Simulation summary

Mn2NiPd3Ge3 in Amm2
functional: DFT-r2SCAN
remark: doubtful: it includes the strain energy of another functional's geometry
energy of mixing ΔE$_{mix}$ (reference states: MnPdGe and NiPdGe, both in space group P$\bar{6}$2m): 23.50 meV/atom